## K2LiSb3O9 [P-3]
an optimally tuned hybrid (PBE-based) results
tuned SR EXX fraction: 27.3 %
Wannier function spread (tuning orbital): 0.94 Å²

## LiLuScTaO6 [R3]
an optimally tuned hybrid (PBE-based) results
tuned SR EXX fraction: 27.2 %
Wannier function spread (tuning orbital): 1.04 Å²